HSE gives the magnesium–silicon complex (Mg_B–Si_B) in h-boron nitride (P6₃/mmc) (at the measured lattice, charge +1, spin 1/2, about C1 symmetry) a net spin on all the B atoms of 0.02 electrons, a net spin on all the Mg atoms of 0.00 electrons, a net spin on all the N atoms of 0.97 electrons and a net spin on all the Si atoms of 0.01 electrons.